Simulation summary

r2SCAN+rVV10 predicts that the reaction AsH3(g) + Cl* → AsH2* + HCl(g) (exchange with a surface group; the two bonds swap partners) at a surface Ge atom on Ge(111):Cl (surface supercell of 1.25 nm²) has an As-Ge bond length of the newly formed bond in the product of 2.44 Å. r2SCAN+rVV10 gives the reaction AsH2C(CH3)3(g) → AsHC(CH3)3* + H* (dissociative adsorption) at the two atoms of one dimer (bare Ge and bare Ge) on clean Si(001)-2×1 (2.36 nm² cell) an As-Ge bond length of the newly formed bond in the product of 2.44 Å and a H-Ge bond length of the newly formed bond in the product of 1.54 Å.